Computed values

B3LYP-D4/C-PCM with 12 explicit outer waters gives TiF3(OH)2²⁻ (aq) (trigonal bipyramidal, doublet) an average Ti–F bond length of 1.986 Å, a mean Ti–OH bond distance of 1.950 Å, a nHB donated to outer-shell waters of 1 and a number of H-bonds accepted from outer-shell waters of 8.